Au2SnS2Se [Cmc21] was studied in DFT-r2SCAN, where its B0 equals 16 GPa.